DFT results

DFT-PBE predicts that IrNiPt2Si4 [Pm] has a shortest center-to-vertex distance in the Pt coordination polyhedron of 2.367 Å and a d_max from Pt to its first coordination shell of 2.951 Å.
DFT-PBEsol predicts that PtSi4Ta3 [Pm] has a shortest center-to-vertex distance in the Pt coordination polyhedron of 2.379 Å and a d_max from Pt to its first coordination shell of 2.387 Å.
DFT-PBEsol predicts that AgCu2Pt [P2/m] has a shortest center-to-vertex distance in the Pt coordination polyhedron of 2.642 Å and a d_max from Pt to its first coordination shell of 2.764 Å.
DFT-PBEsol gives AgCu4Pt [Pm] a shortest center-to-vertex distance in the Pt coordination polyhedron of 2.590 Å and a d_max from Pt to its first coordination shell of 2.847 Å.
DFT (r2SCAN) gives Ge2Pd3PtSi2 [Pm] a shortest center-to-vertex distance in the Pt coordination polyhedron of 2.406 Å and a d_max from Pt to its first coordination shell of 2.967 Å.
DFT-PBEsol predicts that IrPtSi2 [P2_1/m] has a shortest center-to-vertex distance in the Pt coordination polyhedron of 2.444 Å and a d_max from Pt to its first coordination shell of 3.001 Å.
DFT-PBE predicts that Ni3PtSi4 [Pm] has a shortest center-to-vertex distance in the Pt coordination polyhedron of 2.387 Å and a d_max from Pt to its first coordination shell of 2.797 Å.
DFT-PBE predicts that Ir2NiPtSi4 [Pm] has a shortest center-to-vertex distance in the Pt coordination polyhedron of 2.420 Å and a d_max from Pt to its first coordination shell of 2.968 Å.
DFT-PBEsol predicts that IrCo2Pt [C2/m] has a shortest center-to-vertex distance in the Pt coordination polyhedron of 2.624 Å and a d_max from Pt to its first coordination shell of 2.654 Å.